First-principles data

crystal	symmetry	system	functional	remark	result
interstitial O near the interfaces of SiO₂ on 4H-SiC(0001) and (000-1)	-	4.6 Å into the 4H-SiC from interface 1, the Si face, (0001), of 4H-SiC against SiO2, bonded to 1 C + 1 Si at charge 0, bonded to 3 Si at charge -2	HISS	one site in one model; shallow levels aren't counted	favored charge state with the Fermi energy at the 4H-SiC VBM 0.00 e; stable charge state at the CBM of 4H-SiC -2 e
V_O with added H near the a-Hf₀.₅Zr₀.₅O₂/a-SiO₂ interface	-	0.3 Å into the amorphous Hf0.5Zr0.5O2 from interface 1	DFT (r2SCAN)	one site in one model; one charge is only metastable; the passivant doesn't stay bonded at the defect; includes a wider rearrangement of the stack; the same calculation in HSE06 missed its lab check	+2/+1 CTL referenced to the VBM of amorphous Hf₀.₅Zr₀.₅O₂ -0.60 eV
lone Se atom on monolayer h-BN (free-standing) with an SW (5-7-7-5) defect	-	the relaxed defect's two sides differ, and one is called the upper	r²SCAN+rVV10	bonds of the sheet break open; new bonds form within the sheet; a lower site may be missing; the atom heals the defect; the atom probably desorbs more easily than it passes	zero-point correction to the barrier to pass through the sheet from where it lands (from above) 0.02 eV
GaN(0001) with 0.75 ML Cl (relative to top-layer Ga)	-	reaction Ga(NMe2)* + Cl* + HNMe2(g) → Ga(NMe2)2* + HCl(g) at a top Ga atom (originally bonded to 3 N and 2 Cl), 1.05 nm² cell	RPBE//r²SCAN+rVV10	not checked against measurements; a state may be metastable; the polar slab has an unscreened field	ligand-uptake reaction energy 2.27 eV
Pca21-phase Hf₀.₅Zr₀.₅O₂ with silicon on 3.12% of its cation sites and charge-uncompensated vacancies on 3.12% of its O sites	-	stress-free, one quasi-random Zr16Hf15SiO62 cell, uniform polarization reversal through the tetragonal structure	r²SCAN+rVV10	-	mean anion shift relative to the cation sublattice 0.522 Å; effective charge per anion over the polarization reversal path -2.12 e
aqueous cleavage of the Si-O bond of Si(OPO(OH)2)(OSiH3)2-OSiH3 (a cluster model of SiO2) by HF2⁻	-	3 further explicit waters, etchant at 1 mol/L, associative path	r²SCAN-D4/SMD//B3LYP-D4	this method missed its lab check	free energy of intermediate 1 (adduct) at 25 °C with respect to the separated reactants -12.9 kJ/mol
GeSe with an amorphous structure	-	reaction Ge-Ge + NH3 → Ge-NH2 + H-Ge of one molecule with one Ge-Ge bond, at one 2.5 Å bond picked for a low transition state and for a low product, with the attacked Ge bonded to 3 Se and 1 Ge, and the leaving Ge to 4 Ge at angles of 82°, 107° and 112° to the bond	rev-vdW-DF2 on r²SCAN+rVV10 geometries	not checked against measurements; a learned potential made the glass	energy of the pre-reaction complex relative to the gas-phase molecule and the bare glass 0.06 eV
a-GaZnO (Ga:Zn = 1:1)	-	Zn atom (bonded to 4 O; 3.78 Å from the defect) at interstitial H (charge -1; as H on metal; nearest metals Zn at 1.6 Å, Zn at 1.8 Å, Ga at 3.1 Å, Ga at 3.2 Å and Zn at 3.3 Å)	LAK on r²SCAN geometries	such values missed their lab check; a learned potential made the glass; usually not the lowest form at this charge	⁶⁷Zn NQCC (C_Q) -9.8 MHz
niobium trialuminide (NbAl₃)	I4/mmm	D022 structure, in shear on (110) along [1-11], other stresses relaxed	RPBE	-	shear stress (true) at 21% applied shear strain 13.7 GPa; shear stress (true) at 22.5% applied shear strain 13.8 GPa; shear stress (true) at 24.5% applied shear strain 13.6 GPa; shear stress (true) at 28% applied shear strain 2.14 GPa
bond scission of adsorbed BH₂Cl that gives BH₂* and Cl* on rhodium (100)	-	-	optB88-vdW//rev-vdW-DF2	not checked against measurements	reaction energy with each species adsorbed separately -0.99 eV
bare W(110) surface	-	O atom (bonded to 3 W of the surface) of reacted SOCl2 (split into S (on W), O (on W) and 2 × Cl (on W)), coverage 0.88 per nm²	PBEsol ΔSCF on r²SCAN+rVV10 geometries	its lab check passed, but had no case like this; other products may be lower	binding energy of the O 1s photoemission line (zero at the Fermi level, calibrated using one measured line) 530.78 eV
amorphous phase of In-Ga-Zn-O with 1:3:6 cation stoichiometry	-	Ga atom (bonded to 5 O; 3.44 Å from the defect) at an O vacancy holding one H (charge -1; as H on metal; the missing O was bonded to 1 In, 1 Ga and 2 Zn; nearest metals Zn at 1.9 Å, Zn at 2.0 Å, Ga at 2.0 Å, In at 2.2 Å and Zn at 2.8 Å)	DFT (r2SCAN)	such values missed their lab check; a learned potential made the glass; it may ionize in a larger cell; metals trap two of the electrons, and in HSE06 such forms are almost never as stable as charge +1	⁷¹Ga quadrupolar coupling constant C_Q -14.4 MHz; quadrupolar asymmetry 0.71